DFT-r2SCAN gives an O atom (bonded to 3 In; to 3 In and 1 Ga without the defect; 3.40 Å from the defect) at interstitial H (charge +1; as a hydroxyl; nearest metals In at 2.4 Å, Zn at 2.6 Å, In at 2.6 Å, In at 2.9 Å and Ga at 3.0 Å) in amorphous mixed oxide of indium, gallium and zinc in the atomic proportions 3:1:1 (remark: such values missed their lab check; a learned potential made the glass) a quadrupole coupling C_Q of ¹⁷O of 4.08 MHz and a field-gradient asymmetry η of 0.24.